Computed values

At the r2SCAN+rVV10 level, ScZn2 (P6/mmm) shows a heat of formation of -0.4 eV/atom.
According to hybrid DFT (HSE06), tetragonal MgSc2Au (P4/mmm) has a heat of formation of -0.5 eV/atom.
At the DFT (PBEsol) level, monoclinic Au6Ag5Sn (C2/m) shows a heat of formation of -0.1 eV/atom.
At the hybrid DFT (HSE06) level, monoclinic VW3Co4Ge4 (Pm) shows a heat of formation of 0.1 eV/atom.
At the DFT (LDA) level, AgPd7Al (Imm2) (remark: doubtful: it includes the strain energy of another functional's geometry) shows a heat of formation of -0.3 eV/atom.
At the hybrid DFT (HSE06) level, trigonal InSiO3 (P-31m) shows a heat of formation of -2.2 eV/atom.
At the DFT (PBEsol) level, MnRe3Au4Ga8 (Fmm2) shows a heat of formation of 0.0 eV/atom.
According to DFT (r2SCAN), orthorhombic Ag5Cu4 (Fmm2) has a heat of formation of 0.1 eV/atom.
At the rVV10 level, a sheet of orthorhombic WMoS3Se (Pmc21) (1 layer) shows a heat of formation of -0.7 eV/atom.
According to DFT (r2SCAN), SrGeV2O8 (C2/m) has a heat of formation of -2.6 eV/atom.
At the hybrid DFT (HSE06) level, CaMgSe2 (Amm2) shows a heat of formation of -1.7 eV/atom.
According to DFT (r2SCAN), hexagonal Mg3La3Au2In (P-62m) has a heat of formation of -0.6 eV/atom.
According to DFT (LDA), rhombohedral MgZn3Se3Te (R3m) (remark: doubtful: it includes the strain energy of another functional's geometry) has a heat of formation of -0.7 eV/atom.
According to vdW-DF2, triclinic Cu2In2TeSeS2 (P1) has a heat of formation of -0.5 eV/atom.
At the DFT (r2SCAN) level, tetragonal MnN (I4/m) shows a heat of formation of -0.1 eV/atom.
At the hybrid DFT (HSE06) level, tetragonal CsRbOsO4 (I-4) shows a heat of formation of -1.3 eV/atom.
At the hybrid DFT (HSE06) level, VNiGa (I4mm) (remark: doubtful: it includes the strain energy of another functional's geometry) shows a heat of formation of -0.3 eV/atom.
At the PET-MAD-S 1.6+D3(BJ) (machine-learned potential) level, a sheet of triclinic HgPF6Br (P1) (1 layer) shows a heat of formation of -2.2 eV/atom.
At the hybrid DFT (HSE06) level, monoclinic Y2ZnSn (P21/m) (remark: doubtful: it includes the strain energy of another functional's geometry) shows a heat of formation of -0.7 eV/atom.
According to MACE-MPA-0 (machine-learned potential), tetragonal RuIr2NiAl4 (P4mm) has a heat of formation of -0.8 eV/atom.
At the r2SCAN+D3(BJ) level, Sc3As2S (P-3m1) shows a heat of formation of -1.9 eV/atom.
At the DFT (r2SCAN) level, tetragonal Ni8P (I4/mmm) (remark: doubtful) shows a heat of formation of -0.1 eV/atom.
According to DFT (PBEsol), Ti4GeC2Bi (P-6m2) has a heat of formation of -0.7 eV/atom.
According to DFT (r2SCAN), trigonal BeCdHgS3 (P3m1) has a heat of formation of -0.6 eV/atom.
According to optB88-vdW, cubic Cr23C6 (Fm-3m) (remark: doubtful: it includes the strain energy of another functional's geometry) has a heat of formation of -0.1 eV/atom. Experiment gives it a formation enthalpy of -364.84 kJ/mol.
According to DFT (PBEsol), hexagonal perovskite NaBa3Ru2O9 (remark: not the ground state) has a heat of formation of -1.9 eV/atom.
According to MS1, Ti2Pd2InBi (I-42d) (remark: doubtful: it includes the strain energy of another functional's geometry) has a heat of formation of -0.5 eV/atom.
At the OFR2 level, hexagonal CdLaPd (P-62m) (remark: doubtful: it includes the strain energy of another functional's geometry) shows a heat of formation of -0.7 eV/atom.
At the DFT (PBEsol) level, zincblende BePo shows a heat of formation of 0.0 eV/atom.
According to rev-vdW-DF2, triclinic ordered SnSe0.625S0.375 (P1) has a heat of formation of -0.5 eV/atom.
According to DFT (r2SCAN), alpha-PbO2-type GeO2 has a heat of formation of -1.8 eV/atom. Experimentally, GeO2 (phase not stated) has a formation enthalpy of -580 kJ/mol, or -2.004 eV/atom (298 K).
At the DFT (PBEsol) level, tetragonal Pd4Pt4Sn (I4/mmm) shows a heat of formation of -0.2 eV/atom.